parallel bilayer of MgCl2 on GaS with its upper layer shifted 1/6 of the cell's long diagonal from AbbA AbC stacking, letters read from the bottom, capitals for anions, all layers strained to one lattice, AbbA BcA stacking at 1/3 / r²SCAN+rVV10 (remark: not checked against measurements) / ΔE$_{stack}$ (reference: AbbA BcA): 31.95 meV per unit cell / van der Waals gap (distance between facing atomic planes): 3.513 Å / ΔV (top vacuum − bottom vacuum): 55.7 mV